Relaxed structures from a DFT study of AlCl3 adsorbed on Al/Ni-terminated NiAl(110) precovered with 1.2 iPr-dad per nm²

They can include metastable forms and reference structures, such as a clean host or a free molecule. Learned potentials proposed many of the starting structures, and made any amorphous part.

A slab (Al57C16Cl3H32N4Ni56), relaxed in rev-vdW-DF2 with the first 56 atoms held:
168
Lattice="14.112 0 0 -4.704 11.6418 0 0 0 25" pbc="T T F"
Ni 0 0 6
Ni 7.056 0 6
Al 4.704 0.832 6
Al 11.76 0.832 6
Ni 2.352 1.663 6
Ni 9.408 1.663 6
Al 0 2.495 6
Al 7.056 2.495 6
Ni 4.704 3.326 6
Ni 11.76 3.326 6
Al 2.352 4.158 6
Al 9.408 4.158 6
Ni 0 4.989 6
Ni 7.056 4.989 6
Al -2.352 5.821 6
Al 4.704 5.821 6
Ni 2.352 6.652 6
Ni 9.408 6.652 6
Al 0 7.484 6
Al 7.056 7.484 6
Ni -2.352 8.316 6
Ni 4.704 8.316 6
Al 2.352 9.147 6
Al 9.408 9.147 6
Ni 0 9.979 6
Ni 7.056 9.979 6
Al -2.352 10.81 6
Al 4.704 10.81 6
Ni 3.528 0 8.037
Ni 10.584 0 8.037
Al 1.176 0.832 8.037
Al 8.232 0.832 8.037
Ni 5.88 1.663 8.037
Ni 12.936 1.663 8.037
Al 3.528 2.495 8.037
Al 10.584 2.495 8.037
Ni 1.176 3.326 8.037
Ni 8.232 3.326 8.037
Al -1.176 4.158 8.037
Al 5.88 4.158 8.037
Ni 3.528 4.989 8.037
Ni 10.584 4.989 8.037
Al 1.176 5.821 8.037
Al 8.232 5.821 8.037
Ni -1.176 6.652 8.037
Ni 5.88 6.652 8.037
Al 3.528 7.484 8.037
Al 10.584 7.484 8.037
Ni 1.176 8.316 8.037
Ni 8.232 8.316 8.037
Al -1.176 9.147 8.037
Al 5.88 9.147 8.037
Ni -3.528 9.979 8.037
Ni 3.528 9.979 8.037
Al 1.176 10.81 8.037
Al 8.232 10.81 8.037
Al 11.763 0.819 10.029
Ni 9.419 1.691 10.033
Al 7.072 2.517 10.02
Ni 4.725 3.337 10.021
Ni 11.753 3.309 10.027
Al 2.35 4.152 10.023
Al 9.412 4.16 10.048
Ni -0.018 4.97 10.013
Al 11.742 5.797 10.015
Ni 9.371 6.632 10.038
Al 7.048 7.504 10.021
Ni 7.054 9.986 10.016
Ni 7.05 0.002 10.079
Al 4.701 0.848 10.057
Al -0.005 2.482 10.069
Ni 7.085 5.003 10.05
Al 4.71 5.831 10.057
Ni 2.369 6.689 10.149
Al 0.001 7.459 10.054
Ni -2.346 8.315 10.063
Ni 4.672 8.333 10.113
Al 2.338 9.152 10.117
Al 9.414 9.152 10.066
Al -2.333 10.805 10.118
Al 4.698 10.812 10.075
Ni -4.671 11.627 10.12
Ni 2.334 1.618 10.157
Ni 0.005 9.976 10.179
Ni 5.947 1.739 11.936
Ni 3.505 4.973 11.939
Ni -1.254 6.556 11.934
Ni 5.955 6.666 11.932
Ni 8.209 8.28 11.948
Ni 10.61 0.037 11.965
Ni 12.862 1.651 11.957
Ni 1.196 3.337 11.951
Ni 8.233 3.375 12.012
Ni 10.593 4.956 11.958
Ni 3.599 0.077 12.088
Al 8.295 0.905 12.08
Al 3.57 2.546 12.142
Al 1.126 5.764 12.139
Al 10.534 7.419 12.053
Ni 1.118 8.223 12.071
Ni -3.582 10.015 12.055
Ni 3.578 9.952 12.063
Al 10.571 2.5 12.234
Al -1.177 4.112 12.189
Al 5.879 4.209 12.168
Al -1.197 9.01 12.168
Al 5.922 9.168 12.174
Al 8.189 10.782 12.171
Al 1.199 10.927 12.189
Al 3.65 7.442 12.347
Al 1.053 0.874 12.374
Al 8.24 5.838 12.369
N -2.282 9.71 13.607
N 2.26 10.196 13.625
C 1.527 8.965 13.966
C -1.513 10.908 13.963
H 7.83 0.304 14.334
N 1.421 0.942 14.304
N 3.337 7.342 14.281
H 10.838 8.013 14.279
Al 8.166 3.554 14.357
H 4.456 5.612 14.447
H 0.604 9.191 14.515
H -0.595 10.655 14.506
C 2.593 0.416 14.591
H 0.707 2.88 14.575
C 2.184 7.859 14.627
H 12.913 1.277 14.656
C -2.775 8.884 14.76
C 2.736 11.01 14.794
Cl 8.588 5.755 14.856
H 4.676 10.028 14.874
H -0.961 7.71 15.009
H 9.481 9.996 14.967
C 4.037 6.36 15.144
H 5.86 7.556 15.133
H 5.547 0.357 15.216
C 0.803 1.961 15.19
Cl 6.213 3.317 15.343
H 3.209 0.883 15.374
Cl 9.648 2.43 15.485
H 1.631 7.41 15.468
C -0.607 1.499 15.559
H 2.282 5.151 15.602
C -1.653 8.309 15.622
C -3.834 9.581 15.603
C 3.889 10.378 15.558
C 1.616 11.425 15.745
C 5.214 7.033 15.854
H 12.979 2.29 16.114
C 3.131 5.624 16.121
H -1.092 9.101 16.145
H 13.539 0.592 16.183
H 2.613 2.702 16.189
H 3.544 9.527 16.164
H -3.4 10.399 16.2
H 1.163 10.552 16.241
H 4.326 11.124 16.238
H 9.828 8.857 16.299
C 1.619 2.297 16.431
H 5.821 6.266 16.355
H -2.085 7.647 16.387
H 6.732 0.438 16.526
H 3.722 4.833 16.604
H 4.862 7.756 16.605
H 2.744 6.279 16.918
H 1.081 3.065 17.005
H 1.746 1.419 17.085

A slab (Al57C16Cl3H32N4Ni56), relaxed in rev-vdW-DF2 with the first 56 atoms held:
168
Lattice="14.112 0 0 -4.704 11.6418 0 0 0 25" pbc="T T F"
Ni 0 0 6
Ni 7.056 0 6
Al 4.704 0.832 6
Al 11.76 0.832 6
Ni 2.352 1.663 6
Ni 9.408 1.663 6
Al 0 2.495 6
Al 7.056 2.495 6
Ni 4.704 3.326 6
Ni 11.76 3.326 6
Al 2.352 4.158 6
Al 9.408 4.158 6
Ni 0 4.989 6
Ni 7.056 4.989 6
Al -2.352 5.821 6
Al 4.704 5.821 6
Ni 2.352 6.652 6
Ni 9.408 6.652 6
Al 0 7.484 6
Al 7.056 7.484 6
Ni -2.352 8.316 6
Ni 4.704 8.316 6
Al 2.352 9.147 6
Al 9.408 9.147 6
Ni 0 9.979 6
Ni 7.056 9.979 6
Al -2.352 10.81 6
Al 4.704 10.81 6
Ni 3.528 0 8.037
Ni 10.584 0 8.037
Al 1.176 0.832 8.037
Al 8.232 0.832 8.037
Ni 5.88 1.663 8.037
Ni 12.936 1.663 8.037
Al 3.528 2.495 8.037
Al 10.584 2.495 8.037
Ni 1.176 3.326 8.037
Ni 8.232 3.326 8.037
Al -1.176 4.158 8.037
Al 5.88 4.158 8.037
Ni 3.528 4.989 8.037
Ni 10.584 4.989 8.037
Al 1.176 5.821 8.037
Al 8.232 5.821 8.037
Ni -1.176 6.652 8.037
Ni 5.88 6.652 8.037
Al 3.528 7.484 8.037
Al 10.584 7.484 8.037
Ni 1.176 8.316 8.037
Ni 8.232 8.316 8.037
Al -1.176 9.147 8.037
Al 5.88 9.147 8.037
Ni -3.528 9.979 8.037
Ni 3.528 9.979 8.037
Al 1.176 10.81 8.037
Al 8.232 10.81 8.037
Al 11.762 0.819 10.028
Ni 9.419 1.692 10.033
Al 7.072 2.518 10.02
Ni 4.726 3.339 10.021
Ni 11.752 3.309 10.027
Al 2.351 4.154 10.023
Al 9.412 4.16 10.048
Ni -0.018 4.971 10.013
Al 11.742 5.798 10.015
Ni 9.371 6.632 10.039
Al 7.047 7.504 10.022
Ni 7.054 9.986 10.016
Ni 7.05 0.003 10.078
Al 4.701 0.85 10.056
Al -0.005 2.482 10.069
Ni 7.083 5.003 10.051
Al 4.71 5.832 10.058
Ni 2.368 6.69 10.148
Al 0.001 7.46 10.054
Ni -2.346 8.316 10.062
Ni 4.671 8.333 10.114
Al 2.338 9.153 10.116
Al 9.414 9.152 10.066
Al -2.333 10.807 10.117
Al 4.697 10.812 10.075
Ni -4.672 11.627 10.119
Ni 2.334 1.62 10.157
Ni 0.005 9.977 10.178
Ni 5.947 1.742 11.936
Ni 1.197 3.34 11.949
Ni 3.506 4.976 11.942
Ni -1.254 6.557 11.934
Ni 5.952 6.667 11.935
Ni 8.208 8.282 11.948
Ni 10.609 0.038 11.965
Ni 12.86 1.651 11.956
Ni 8.233 3.376 12.012
Ni 10.593 4.957 11.957
Ni 3.6 0.08 12.086
Al 8.295 0.906 12.079
Al 3.57 2.548 12.141
Al 1.127 5.767 12.14
Al 10.534 7.42 12.052
Ni 1.119 8.226 12.07
Ni -3.583 10.016 12.054
Ni 3.577 9.951 12.063
Al 10.571 2.501 12.235
Al -1.177 4.113 12.188
Al 5.879 4.211 12.175
Al -1.198 9.012 12.168
Al 5.92 9.17 12.172
Al 8.188 10.784 12.173
Al 1.198 10.93 12.187
Al 1.052 0.874 12.367
Al 8.24 5.839 12.365
Al 3.647 7.441 12.355
N -2.283 9.715 13.606
N 2.259 10.201 13.623
C 1.52 8.971 13.961
C -1.514 10.914 13.962
H 7.838 0.304 14.333
N 1.422 0.951 14.295
N 3.325 7.346 14.292
H 10.832 8.021 14.28
Al 8.175 3.556 14.357
H 0.658 2.871 14.531
H 4.361 5.566 14.488
H 0.598 9.202 14.509
H -0.596 10.662 14.508
C 2.592 0.424 14.586
C 2.177 7.871 14.637
H 12.921 1.217 14.732
C -2.777 8.891 14.76
C 2.735 11.014 14.793
Cl 8.623 5.749 14.854
H 4.669 10.019 14.883
H 5.909 7.46 14.955
H -0.966 7.711 15.006
H 9.485 10.011 14.971
H 5.55 0.375 15.203
C 0.805 1.978 15.171
C 4.029 6.376 15.164
Cl 6.217 3.337 15.34
H 3.209 0.894 15.368
Cl 9.645 2.417 15.487
H 1.629 7.44 15.489
C -0.577 1.488 15.606
C -1.655 8.312 15.621
C -3.831 9.593 15.605
C 3.881 10.376 15.564
C 1.614 11.439 15.737
H 2.257 5.287 15.824
C 5.283 7.028 15.75
H 2.631 2.8 16.065
H -1.091 9.102 16.143
H 13.005 2.283 16.151
C 3.16 5.755 16.246
H 3.529 9.529 16.171
H -3.393 10.407 16.201
H 1.151 10.57 16.234
H 4.32 11.122 16.243
H 13.618 0.606 16.261
H 5.88 6.266 16.27
H 9.828 8.87 16.301
C 1.657 2.385 16.365
H -2.088 7.651 16.387
H 6.731 0.451 16.519
H 5.018 7.822 16.464
H 3.746 4.972 16.748
H 1.122 3.164 16.926
H 2.857 6.485 17.014
H 1.831 1.541 17.053

A slab (Al57C16Cl3H32N4Ni56), relaxed in rev-vdW-DF2 with the first 56 atoms held:
168
Lattice="14.112 0 0 -4.704 11.6418 0 0 0 25" pbc="T T F"
Ni 0 0 6
Ni 7.056 0 6
Al 4.704 0.832 6
Al 11.76 0.832 6
Ni 2.352 1.663 6
Ni 9.408 1.663 6
Al 0 2.495 6
Al 7.056 2.495 6
Ni 4.704 3.326 6
Ni 11.76 3.326 6
Al 2.352 4.158 6
Al 9.408 4.158 6
Ni 0 4.989 6
Ni 7.056 4.989 6
Al -2.352 5.821 6
Al 4.704 5.821 6
Ni 2.352 6.652 6
Ni 9.408 6.652 6
Al 0 7.484 6
Al 7.056 7.484 6
Ni -2.352 8.316 6
Ni 4.704 8.316 6
Al 2.352 9.147 6
Al 9.408 9.147 6
Ni 0 9.979 6
Ni 7.056 9.979 6
Al -2.352 10.81 6
Al 4.704 10.81 6
Ni 3.528 0 8.037
Ni 10.584 0 8.037
Al 1.176 0.832 8.037
Al 8.232 0.832 8.037
Ni 5.88 1.663 8.037
Ni 12.936 1.663 8.037
Al 3.528 2.495 8.037
Al 10.584 2.495 8.037
Ni 1.176 3.326 8.037
Ni 8.232 3.326 8.037
Al -1.176 4.158 8.037
Al 5.88 4.158 8.037
Ni 3.528 4.989 8.037
Ni 10.584 4.989 8.037
Al 1.176 5.821 8.037
Al 8.232 5.821 8.037
Ni -1.176 6.652 8.037
Ni 5.88 6.652 8.037
Al 3.528 7.484 8.037
Al 10.584 7.484 8.037
Ni 1.176 8.316 8.037
Ni 8.232 8.316 8.037
Al -1.176 9.147 8.037
Al 5.88 9.147 8.037
Ni -3.528 9.979 8.037
Ni 3.528 9.979 8.037
Al 1.176 10.81 8.037
Al 8.232 10.81 8.037
Al 11.757 0.838 10.014
Ni 9.39 1.678 10.041
Al -0.019 2.491 10.036
Al 2.327 4.184 10.017
Al 4.689 5.844 10.038
Al 7.069 7.484 10.016
Al 2.366 9.118 10.046
Al 9.413 9.165 10.042
Ni 0.009 9.993 10.023
Al 4.733 10.797 10.048
Ni -4.701 11.638 10.001
Al 4.724 0.84 10.083
Ni 2.389 1.701 10.072
Al 7.035 2.476 10.067
Ni 11.739 3.361 10.136
Al 9.368 4.146 10.085
Ni -0.06 4.987 10.109
Ni 7.009 4.962 10.073
Al 11.745 5.825 10.126
Ni 2.345 6.663 10.067
Ni 9.452 6.654 10.073
Al -0.03 7.467 10.066
Ni -2.36 8.329 10.08
Ni 4.716 8.329 10.089
Ni 7.056 9.968 10.075
Al -2.32 10.852 10.068
Ni 2.382 11.6 10.078
Ni 4.71 3.317 10.161
Ni 12.896 1.632 11.939
Ni 1.154 3.321 11.916
Ni 3.481 5.029 11.933
Ni 5.899 6.718 11.93
Ni 8.22 8.327 11.946
Ni -3.507 10.024 11.943
Ni 1.163 8.252 11.953
Ni 3.591 9.899 12.028
Ni 5.99 11.631 11.951
Ni 3.572 0.065 12.083
Al 8.401 0.688 12.135
Al 1.122 0.844 12.092
Ni 6.133 1.328 12.066
Ni 8.142 3.249 12.065
Ni 10.525 4.902 12.073
Al 8.22 5.865 12.065
Ni -1.17 6.644 12.099
Al -1.135 9.217 12.085
Al 1.254 10.629 12.135
Al 10.544 2.446 12.153
Al 3.433 2.627 12.221
Al 5.781 4.314 12.216
Al 1.163 5.789 12.183
Al 10.539 7.595 12.189
Al 8.296 10.805 12.187
Al 3.534 7.44 12.314
Al -1.128 4.103 12.364
Al 5.936 9.15 12.354
N -2.531 6.877 13.637
N 3.922 1.506 13.684
N 6.694 3.478 13.677
C 5.304 1.262 13.93
C 6.463 2.1 13.944
C 10.882 5.621 13.988
N -1.386 4.051 14.314
H -1.918 8.727 14.317
H 7.681 5.17 14.368
Al 3.73 9.652 14.352
H 5.498 0.343 14.502
H 2.032 1.554 14.524
H 7.271 1.615 14.507
H 9.943 5.838 14.522
H 0.17 2.735 14.568
C 11.611 4.596 14.719
H -1.908 10.849 14.711
C 7.211 4.283 14.838
C -2.2 7.765 14.799
C 3.055 1.351 14.898
H 12.165 1.437 14.86
Cl 3.138 7.54 14.906
Cl 5.935 9.486 14.887
H 9.065 3.147 14.986
H -0.151 7.059 14.956
H 5.31 5.31 15.128
H 9.837 8.392 15.089
C -0.631 3.14 15.211
H 3.345 3.415 15.531
C -1.637 11.583 15.483
C 8.284 3.56 15.645
C -1.002 7.297 15.611
C 12.63 1.968 15.704
H 11.164 4.236 15.66
C 6.082 4.801 15.724
C 10.701 8.059 15.686
C 3.406 2.398 15.947
Cl 2.858 10.925 15.872
H -0.656 11.314 15.906
H 0.664 4.716 15.992
H 13.27 1.253 16.244
H -1.25 6.41 16.21
H 4.426 2.23 16.326
H 7.867 2.741 16.251
H 5.616 3.986 16.292
H 8.751 4.275 16.34
H 10.404 7.178 16.275
H -0.688 8.091 16.308
H -2.377 11.52 16.297
H 11.839 2.292 16.399
C 0.014 3.909 16.362
H 6.484 5.532 16.444
H -3.157 8.859 16.398
H 2.72 2.326 16.804
H 0.623 3.224 16.969
H -0.749 4.349 17.022

A slab (Al57C16Cl3H32N4Ni56), relaxed in rev-vdW-DF2 with the first 56 atoms held:
168
Lattice="14.112 0 0 -4.704 11.6418 0 0 0 25" pbc="T T F"
Ni 0 0 6
Ni 7.056 0 6
Al 4.704 0.832 6
Al 11.76 0.832 6
Ni 2.352 1.663 6
Ni 9.408 1.663 6
Al 0 2.495 6
Al 7.056 2.495 6
Ni 4.704 3.326 6
Ni 11.76 3.326 6
Al 2.352 4.158 6
Al 9.408 4.158 6
Ni 0 4.989 6
Ni 7.056 4.989 6
Al -2.352 5.821 6
Al 4.704 5.821 6
Ni 2.352 6.652 6
Ni 9.408 6.652 6
Al 0 7.484 6
Al 7.056 7.484 6
Ni -2.352 8.316 6
Ni 4.704 8.316 6
Al 2.352 9.147 6
Al 9.408 9.147 6
Ni 0 9.979 6
Ni 7.056 9.979 6
Al -2.352 10.81 6
Al 4.704 10.81 6
Ni 3.528 0 8.037
Ni 10.584 0 8.037
Al 1.176 0.832 8.037
Al 8.232 0.832 8.037
Ni 5.88 1.663 8.037
Ni 12.936 1.663 8.037
Al 3.528 2.495 8.037
Al 10.584 2.495 8.037
Ni 1.176 3.326 8.037
Ni 8.232 3.326 8.037
Al -1.176 4.158 8.037
Al 5.88 4.158 8.037
Ni 3.528 4.989 8.037
Ni 10.584 4.989 8.037
Al 1.176 5.821 8.037
Al 8.232 5.821 8.037
Ni -1.176 6.652 8.037
Ni 5.88 6.652 8.037
Al 3.528 7.484 8.037
Al 10.584 7.484 8.037
Ni 1.176 8.316 8.037
Ni 8.232 8.316 8.037
Al -1.176 9.147 8.037
Al 5.88 9.147 8.037
Ni -3.528 9.979 8.037
Ni 3.528 9.979 8.037
Al 1.176 10.81 8.037
Al 8.232 10.81 8.037
Ni 0.021 4.982 10.02
Ni 7.077 4.98 10.02
Al -2.334 5.833 10.041
Al 4.721 5.831 10.04
Ni 2.358 6.647 10.024
Ni 9.415 6.647 10.024
Al -0.001 7.479 10.039
Al 7.054 7.477 10.037
Ni -2.354 8.317 10.008
Ni 4.699 8.313 10.005
Al -2.361 10.817 10.032
Al 4.693 10.816 10.031
Ni 7.011 -0.001 10.104
Ni 14.07 0.002 10.102
Al 4.688 0.832 10.123
Al 11.743 0.831 10.129
Ni 2.376 1.672 10.091
Ni 9.432 1.673 10.096
Al -0.014 2.48 10.079
Al 7.041 2.479 10.079
Ni 4.695 3.317 10.081
Ni 11.752 3.318 10.082
Al 2.356 4.172 10.053
Al 9.413 4.172 10.054
Al 2.341 9.139 10.05
Al 9.4 9.14 10.052
Ni 0.009 10.015 10.15
Ni 7.066 10.014 10.155
Ni 8.223 8.256 11.948
Ni -3.513 9.943 11.938
Ni 3.535 9.938 11.934
Ni 1.184 3.349 11.973
Ni 8.241 3.348 11.972
Ni 3.569 5.039 11.953
Ni 10.627 5.043 11.955
Ni 5.904 6.649 11.986
Ni -1.15 6.654 11.986
Ni 1.167 8.262 11.952
Al 1.165 0.847 12.129
Al 8.213 0.847 12.128
Ni 5.877 1.625 12.096
Ni 12.938 1.631 12.095
Al -1.124 4.214 12.095
Al 5.931 4.209 12.093
Al -1.196 9.074 12.135
Al 5.854 9.066 12.124
Ni -1.253 11.534 12.059
Ni 5.784 11.524 12.064
Al 3.492 2.605 12.198
Al 10.553 2.611 12.201
Al 1.206 5.811 12.198
Al 8.262 5.808 12.198
Al 3.536 7.482 12.175
Al 10.593 7.486 12.174
Al 8.331 10.757 12.345
Al 1.271 10.752 12.367
N 4.534 1.857 13.641
N 11.592 1.857 13.647
C 3.778 0.648 13.972
C 10.814 0.67 13.97
N 7.879 10.621 14.244
N 0.859 10.624 14.281
H 5.348 3.619 14.37
H 12.411 3.609 14.397
H 8.757 8.738 14.368
H 1.835 8.805 14.422
H 2.838 0.883 14.497
H 9.861 0.902 14.474
C 6.664 11.105 14.492
C -0.318 11.135 14.58
C 4.917 2.699 14.822
C 11.994 2.677 14.836
H -3.677 10.46 14.919
H -0.171 1.736 15.019
H 2.936 3.593 15.013
H 6.854 1.748 15.061
H 10.003 3.536 15.09
C 8.449 9.54 15.07
C 1.482 9.581 15.129
H 3.385 10.623 15.052
H 5.993 10.546 15.161
H -0.929 10.64 15.35
H -0.326 8.458 15.611
H 6.641 8.457 15.602
C 13.095 2.023 15.662
C 6 2.062 15.682
C 3.709 3.137 15.652
C 10.801 3.087 15.702
C 9.745 10.079 15.691
C 2.72 10.174 15.807
C 0.542 8.907 16.12
C 7.512 8.916 16.095
H 12.716 1.129 16.182
H 5.615 1.184 16.222
H 3.262 2.296 16.202
H 10.272 9.259 16.216
H 10.384 2.231 16.255
H 3.278 9.382 16.331
H 9.497 10.951 16.336
H -0.655 2.724 16.431
H 6.356 2.786 16.431
H 11.125 3.832 16.444
H 4.027 3.886 16.393
H 2.441 10.95 16.537
H 1.088 8.094 16.62
H 8.047 8.114 16.625
H 7.159 9.639 16.847
H 0.182 9.595 16.902
Cl -2.048 11.599 17.861
Al -3.711 10.387 18.284
Cl -3.375 8.373 18.759
Cl 8.655 11.3 19

A slab (Al57C16Cl3H32N4Ni56), relaxed in rev-vdW-DF2 with the first 56 atoms held:
168
Lattice="14.112 0 0 -4.704 11.6418 0 0 0 30" pbc="T T F"
Ni 0 0 6
Ni 7.056 0 6
Al 4.704 0.832 6
Al 11.76 0.832 6
Ni 2.352 1.663 6
Ni 9.408 1.663 6
Al 0 2.495 6
Al 7.056 2.495 6
Ni 4.704 3.326 6
Ni 11.76 3.326 6
Al 2.352 4.158 6
Al 9.408 4.158 6
Ni 0 4.989 6
Ni 7.056 4.989 6
Al -2.352 5.821 6
Al 4.704 5.821 6
Ni 2.352 6.652 6
Ni 9.408 6.652 6
Al 0 7.484 6
Al 7.056 7.484 6
Ni -2.352 8.316 6
Ni 4.704 8.316 6
Al 2.352 9.147 6
Al 9.408 9.147 6
Ni 0 9.979 6
Ni 7.056 9.979 6
Al -2.352 10.81 6
Al 4.704 10.81 6
Ni 3.528 0 8.037
Ni 10.584 0 8.037
Al 1.176 0.832 8.037
Al 8.232 0.832 8.037
Ni 5.88 1.663 8.037
Ni 12.936 1.663 8.037
Al 3.528 2.495 8.037
Al 10.584 2.495 8.037
Ni 1.176 3.326 8.037
Ni 8.232 3.326 8.037
Al -1.176 4.158 8.037
Al 5.88 4.158 8.037
Ni 3.528 4.989 8.037
Ni 10.584 4.989 8.037
Al 1.176 5.821 8.037
Al 8.232 5.821 8.037
Ni -1.176 6.652 8.037
Ni 5.88 6.652 8.037
Al 3.528 7.484 8.037
Al 10.584 7.484 8.037
Ni 1.176 8.316 8.037
Ni 8.232 8.316 8.037
Al -1.176 9.147 8.037
Al 5.88 9.147 8.037
Ni -3.528 9.979 8.037
Ni 3.528 9.979 8.037
Al 1.176 10.81 8.037
Al 8.232 10.81 8.037
Ni 0.012 0.007 10.049
Al 11.77 0.81 10.049
Ni 2.363 1.661 10.047
Ni 9.417 1.681 10.02
Ni 4.699 3.324 10.004
Al 2.337 4.162 10.028
Ni -0.024 5.004 10.032
Al 4.682 5.823 10.04
Al 7.037 7.516 10.027
Al 9.392 9.171 10.046
Ni 7.042 9.985 10.038
Al -2.344 10.815 10.03
Ni 7.047 0.013 10.078
Al 4.705 0.849 10.052
Al 0.023 2.486 10.05
Al 7.082 2.536 10.068
Ni 11.769 3.312 10.052
Al 9.418 4.17 10.087
Ni 7.089 5.032 10.071
Al 11.737 5.812 10.072
Ni 2.332 6.693 10.148
Al -0.042 7.475 10.083
Ni -2.401 8.292 10.082
Ni 4.648 8.322 10.113
Al 2.334 9.154 10.13
Ni 0.038 9.986 10.078
Al 4.682 10.803 10.082
Ni 9.413 6.648 10.167
Ni 3.48 4.959 11.94
Ni 5.863 6.658 11.92
Ni 3.511 0.019 11.973
Ni 12.988 1.601 11.977
Ni 5.894 1.716 11.951
Ni 1.259 3.298 11.988
Ni 8.191 8.368 11.958
Ni -3.52 10.042 11.959
Ni 5.895 11.597 11.987
Al 8.274 0.907 12.079
Al 10.653 2.322 12.132
Ni 8.251 3.395 12.081
Al -1.015 4.026 12.129
Al 5.817 4.178 12.087
Ni 10.826 4.663 12.076
Al 1.128 5.767 12.144
Ni -1.262 6.591 12.065
Ni 1.09 8.234 12.078
Al -1.194 9.2 12.067
Ni 3.537 9.964 12.094
Al 1.2 0.841 12.211
Al 3.569 2.489 12.205
Al 8.139 5.954 12.223
Al 10.488 7.627 12.221
Al 5.881 9.137 12.194
Al 8.235 10.801 12.21
Al 1.138 10.931 12.196
Al 3.59 7.437 12.365
N 2.189 10.203 13.641
N 8.618 4.831 13.696
N -2.729 6.796 13.702
C 9.998 4.578 13.941
C 11.157 5.416 13.959
C 1.456 8.979 13.992
H 7.599 0.374 14.34
N 3.26 7.341 14.299
H -1.71 8.467 14.392
H 10.186 3.645 14.496
H 11.979 4.927 14.503
H 6.734 4.964 14.538
H 4.605 5.803 14.521
H 0.515 9.209 14.516
C 2.108 7.872 14.645
H 7.356 2.58 14.692
C 2.565 11.063 14.808
C 7.745 4.702 14.907
C -2.221 7.603 14.862
H 4.582 10.272 14.95
H 2.324 4.85 14.982
H 5.232 0.15 15.113
H -0.423 6.39 15.081
H 10.016 8.687 15.091
C 3.904 6.342 15.182
C 7.685 3.285 15.47
H 1.556 7.415 15.48
H 8.117 6.739 15.569
C 3.738 10.521 15.611
C -1.194 6.862 15.711
C 10.76 8.17 15.716
C 1.372 11.402 15.704
C 2.938 5.312 15.77
H 5.442 7.744 15.837
H 8.659 2.95 15.865
C 8.147 5.716 15.972
H 3.45 9.621 16.173
H 6.962 3.25 16.3
H 3.52 4.512 16.253
H 9.166 5.508 16.334
H -1.662 6.087 16.337
C 4.715 7.042 16.272
H 10.257 7.378 16.285
H 1.029 10.524 16.274
H 4.076 11.276 16.339
H 6.371 0.53 16.433
H -0.705 7.577 16.39
H -2.943 8.899 16.434
H 2.276 5.741 16.54
H 7.467 5.658 16.834
H 5.263 6.296 16.866
H 4.056 7.599 16.956
Cl -0.36 3.823 17.963
Al -0.737 3.026 19.85
Cl 12.777 1.045 20.037
Cl -0.514 4.219 21.539
